DFT results

We ran r2SCAN-L on SrNiF6 [R-3m] (remark: doubtful: it includes the strain energy of another functional's geometry) and found that its formation energy per atom is -2.60 eV per atom.

We ran DFT-PBEsol on Zr4Fe2As3 [Amm2] and found that its formation energy per atom is -0.83 eV per atom.

When SrMg2Au [Cmcm] is calculated with BEEF-vdW (remark: doubtful: it includes the strain energy of another functional's geometry), the formation energy per atom is -0.46 eV per atom.

We ran hybrid DFT (HSE06) on Ta3WRu2 [Imma] (remark: doubtful: it includes the strain energy of another functional's geometry) and found that its formation energy per atom is -0.46 eV per atom.